Simulation summary

When a surface Hf atom (bonded to 6 O, and to Cl of the adsorbate; 3.2 Å below the adsorbate-free surface's top heavy atom) beside reacted SiMeCl3 (split into CH3Cl2Si (on O) and Cl (on Hf)) on a-HfO2 (6.7 OH/nm²) (coverage 0.84 per nm²) is calculated with PBEsol ΔSCF on r2SCAN+rVV10 geometries (remark: its lab check passed, but had no case like this; one small patch, and a learned potential made the glass; its calibration, in a metal, may not carry over; other products may be lower; less sure for a transition metal in a compound), the BE(Hf 4f7/2) relative to E_vac of the surface prior to adsorption (single-line experimental calibration) is 20.44 eV.